Computed values

Calculations on Ni4AgGa (Cmmm) with HSE06 yield a compression modulus of 171 GPa.